At the r²SCAN0 level, silver disilicate (#13) (uniaxial [010] strain of +1.5%) shows an onset of strong absorption (10 per μm) of 3.701 eV, a reflectance at 589 nm of 12.60 %, a refractive index at 589 nm of 2.100, an extinction coefficient at 589 nm of 0.000, a refractive index at 193 nm of 2.110 and an extinction coefficient at 193 nm of 0.695.

According to HSE, HgMgGe$_2$P$_4$ (#82) (uniaxial [001] strain of +2.4%) has an onset of strong absorption (10 per μm) of 2.634 eV, a reflectance at 589 nm of 31.92 %, a refractive index at 589 nm of 3.586, an extinction coefficient at 589 nm of 0.197, a refractive index at 193 nm of 1.950 and an extinction coefficient at 193 nm of 2.531.

At the rev-vdW-DF2 level, AlAsSiS (#156) ((0001) in-plane biaxial strain of +0.5%) shows an onset of strong absorption (10 per μm) of 2.358 eV, a reflectance at 589 nm of 32.66 %, a refractive index at 589 nm of 3.650, an extinction coefficient at 589 nm of 0.249, a refractive index at 193 nm of 1.550 and an extinction coefficient at 193 nm of 2.950.

At the r²SCAN level, ZnGa2O4 (Cmcm) shows an onset of strong absorption (10 per μm) of 4.298 eV, a reflectance at 589 nm of 12.33 %, a refractive index at 589 nm of 2.082, an extinction coefficient at 589 nm of 0.000, a refractive index at 193 nm of 2.356 and an extinction coefficient at 193 nm of 0.403. As measured, ZnGa2O4 (spinel, Fd-3m) has a refractive index of 2.074 (single crystal, at 300 nm, ellipsometry).

According to r²SCAN, GaCuMg$_2$Se$_4$ (#82) has an onset of strong absorption (10 per μm) of 2.450 eV, a reflectance at 589 nm of 22.23 %, a refractive index at 589 nm of 2.774, an extinction coefficient at 589 nm of 0.155, a refractive index at 193 nm of 2.632 and an extinction coefficient at 193 nm of 1.978.

According to GGA-PBEsol, ThTeF$_2$ (#59) has an onset of strong absorption (10 per μm) of 1.665 eV, a reflectance at 589 nm of 30.05 %, a refractive index at 589 nm of 3.206, an extinction coefficient at 589 nm of 0.800, a refractive index at 193 nm of 1.447 and an extinction coefficient at 193 nm of 1.856.

According to MN12-SX, KCsO$_8$BrCl (#160) has an onset of strong absorption (10 per μm) of 7.707 eV, a reflectance at 589 nm of 4.914 %, a refractive index at 589 nm of 1.570, an extinction coefficient at 589 nm of 0.000, a refractive index at 193 nm of 1.737 and an extinction coefficient at 193 nm of 0.002.

According to DD-PBE0, Zn$_2$PN$_3$ (#64) has an onset of strong absorption (10 per μm) of 4.565 eV, a reflectance at 589 nm of 16.70 %, a refractive index at 589 nm of 2.382, an extinction coefficient at 589 nm of 0.000, a refractive index at 193 nm of 2.813 and an extinction coefficient at 193 nm of 0.924.

According to TASK, magnesium zirconium trioxide (#38) has an onset of strong absorption (10 per μm) of 6.459 eV, a reflectance at 589 nm of 8.124 %, a refractive index at 589 nm of 1.797, an extinction coefficient at 589 nm of 0.000, a refractive index at 193 nm of 2.437 and an extinction coefficient at 193 nm of 0.129.

According to rev-vdW-DF2, germanium(IV) fluoride (#217) (at 2 GPa) has an onset of strong absorption (10 per μm) of 5.571 eV, a reflectance at 589 nm of 3.988 %, a refractive index at 589 nm of 1.499, an extinction coefficient at 589 nm of 0.000, a refractive index at 193 nm of 1.694 and an extinction coefficient at 193 nm of 0.305.

According to mTASK, HfMg$_2$O$_4$ (#12) has an onset of strong absorption (10 per μm) of 7.559 eV, a reflectance at 589 nm of 5.942 %, a refractive index at 589 nm of 1.645, an extinction coefficient at 589 nm of 0.000, a refractive index at 193 nm of 1.904 and an extinction coefficient at 193 nm of 0.001.

According to mBJ, CdAu$_2$SiS$_3$Se (#8) has an onset of strong absorption (10 per μm) of 2.969 eV, a reflectance at 589 nm of 22.64 %, a refractive index at 589 nm of 2.815, an extinction coefficient at 589 nm of 0.034, a refractive index at 193 nm of 2.244 and an extinction coefficient at 193 nm of 1.489.

At the r²SCAN level, Ta$_2$LuYN$_4$O$_2$ (#42) (with the lattice vectors of LaLuTa$_2$N$_4$O$_2$) shows an onset of strong absorption (10 per μm) of 2.105 eV, a reflectance at 589 nm of 32.15 %, a refractive index at 589 nm of 3.553, an extinction coefficient at 589 nm of 0.468, a refractive index at 193 nm of 2.063 and an extinction coefficient at 193 nm of 1.508.

According to HSE, TaInP2O8 (C2/m) has an onset of strong absorption (10 per μm) of 5.525 eV, a reflectance at 589 nm of 7.410 %, a refractive index at 589 nm of 1.748, an extinction coefficient at 589 nm of 0.000, a refractive index at 193 nm of 2.087 and an extinction coefficient at 193 nm of 1.365.

At the rVV10 level, C$_3$H$_3$BrO$_2$ (#36) (at 3 GPa) shows an onset of strong absorption (10 per μm) of 2.632 eV, a reflectance at 589 nm of 16.57 %, a refractive index at 589 nm of 2.373, an extinction coefficient at 589 nm of 0.000, a refractive index at 193 nm of 1.657 and an extinction coefficient at 193 nm of 0.387.

At the AK13 level, Zn5HgSe6 (P1) shows an onset of strong absorption (10 per μm) of 2.553 eV, a reflectance at 589 nm of 27.59 %, a refractive index at 589 nm of 3.205, an extinction coefficient at 589 nm of 0.155, a refractive index at 193 nm of 2.204 and an extinction coefficient at 193 nm of 1.846.

At the HSE level, MoLa$_2$O$_6$ (#121) (at 3 GPa) shows an onset of strong absorption (10 per μm) of 5.520 eV, a reflectance at 589 nm of 11.69 %, a refractive index at 589 nm of 2.039, an extinction coefficient at 589 nm of 0.000, a refractive index at 193 nm of 1.986 and an extinction coefficient at 193 nm of 0.854.

At the GGA-PBEsol level, Ca2TiO4 (I4/mmm) shows an onset of strong absorption (10 per μm) of 3.209 eV, a reflectance at 589 nm of 18.25 %, a refractive index at 589 nm of 2.491, an extinction coefficient at 589 nm of 0.000, a refractive index at 193 nm of 2.136 and an extinction coefficient at 193 nm of 1.243.

At the HSE level, GaCuKF$_6$ (#5) shows an onset of strong absorption (10 per μm) of 8.127 eV, a reflectance at 589 nm of 2.308 %, a refractive index at 589 nm of 1.358, an extinction coefficient at 589 nm of 0.000, a refractive index at 193 nm of 1.430 and an extinction coefficient at 193 nm of 0.000.

At the GW (G0W0 from PBEsol) level, MoS2 (P-6m2) (at 2 GPa) shows an onset of strong absorption (10 per μm) of 2.298 eV, a reflectance at 589 nm of 38.71 %, a refractive index at 589 nm of 4.290, an extinction coefficient at 589 nm of 0.111, a refractive index at 193 nm of 2.162 and an extinction coefficient at 193 nm of 2.778. As measured, MoS2 (molybdenite, P63/mmc) at ambient pressure has a refractive index of 4.7 (at 589.3 nm).

According to HSE, Be$_3$Pb$_3$S$_2$Se$_4$ (#8) has an onset of strong absorption (10 per μm) of 2.526 eV, a refractive index at 193 nm of 2.003 and an extinction coefficient at 193 nm of 2.030.

At the r²SCAN level, GaAgSeSO$_8$ (#12) (ordered C2/m structure with 0% unlike-atom pairs) shows an onset of strong absorption (10 per μm) of 5.140 eV, a reflectance at 589 nm of 8.768 %, a refractive index at 589 nm of 1.841, an extinction coefficient at 589 nm of 0.000, a refractive index at 193 nm of 2.019 and an extinction coefficient at 193 nm of 0.392.

At the rev-vdW-DF2 level, Al$_2$SeSCl$_2$ (#6) (uniaxial [010] strain of +1.2%) shows an onset of strong absorption (10 per μm) of 4.186 eV, a reflectance at 589 nm of 14.48 %, a refractive index at 589 nm of 2.228, an extinction coefficient at 589 nm of 0.000, a refractive index at 193 nm of 1.904 and an extinction coefficient at 193 nm of 1.498.

At the GGA-PBEsol level, AlGa$_4$CuTe$_8$ (#111) (uniaxial [001] strain of +3%) shows an onset of strong absorption (10 per μm) of 1.553 eV, a reflectance at 589 nm of 38.02 %, a refractive index at 589 nm of 3.918, an extinction coefficient at 589 nm of 1.049, a refractive index at 193 nm of 1.226 and an extinction coefficient at 193 nm of 2.269.

At the GW (G0W0 from HSE06) level, Ge$_2$PN$_3$ (#4) shows an onset of strong absorption (10 per μm) of 2.937 eV, a reflectance at 589 nm of 26.20 %, a refractive index at 589 nm of 3.097, an extinction coefficient at 589 nm of 0.000, a refractive index at 193 nm of 2.490 and an extinction coefficient at 193 nm of 1.719.

At the r²SCAN level, ScY$_2$BN$_4$ (#119) shows an onset of strong absorption (10 per μm) of 1.211 eV, a reflectance at 589 nm of 30.60 %, a refractive index at 589 nm of 3.090, an extinction coefficient at 589 nm of 1.040, a refractive index at 193 nm of 2.251 and an extinction coefficient at 193 nm of 1.474.

At the HSE level, RbAlS2 (C2/c) shows an onset of strong absorption (10 per μm) of 5.485 eV, a reflectance at 589 nm of 9.476 %, a refractive index at 589 nm of 1.889, an extinction coefficient at 589 nm of 0.000, a refractive index at 193 nm of 2.759 and an extinction coefficient at 193 nm of 0.607.

According to CAM-B3LYP, GaAlNa$_4$F$_{10}$ (#12) (+3.6% [100]/[010] shear strain) has an onset of strong absorption (10 per μm) of 12.26 eV, a reflectance at 589 nm of 1.384 %, a refractive index at 589 nm of 1.267, an extinction coefficient at 589 nm of 0.000, a refractive index at 193 nm of 1.292 and an extinction coefficient at 193 nm of 0.000.

At the SOGGA11 level, Ga$_2$InSc$_2$N$_5$ (#107) shows an onset of strong absorption (10 per μm) of 3.091 eV, a reflectance at 589 nm of 26.95 %, a refractive index at 589 nm of 3.138, an extinction coefficient at 589 nm of 0.241, a refractive index at 193 nm of 2.266 and an extinction coefficient at 193 nm of 2.043.

According to r²SCAN, Ag$_3$Na$_3$As$_2$ (#166) has an onset of strong absorption (10 per μm) of 1.436 eV, a reflectance at 589 nm of 38.69 %, a refractive index at 589 nm of 3.503, an extinction coefficient at 589 nm of 1.605, a refractive index at 193 nm of 1.052 and an extinction coefficient at 193 nm of 1.551.

According to HSE06+D3(BJ), TeSe$_3$O$_8$ (#6) (+2% strain along the [010] axis, no transverse cell relaxation) has an onset of strong absorption (10 per μm) of 5.144 eV, a reflectance at 589 nm of 12.26 %, a refractive index at 589 nm of 2.078, an extinction coefficient at 589 nm of 0.000, a refractive index at 193 nm of 2.458 and an extinction coefficient at 193 nm of 1.274.

According to HSE, chalcopyrite-type CuPN$_2$ (uniaxial [001] strain of -1.6%) has an onset of strong absorption (10 per μm) of 4.847 eV, a reflectance at 589 nm of 14.65 %, a refractive index at 589 nm of 2.240, an extinction coefficient at 589 nm of 0.000, a refractive index at 193 nm of 2.586 and an extinction coefficient at 193 nm of 0.760.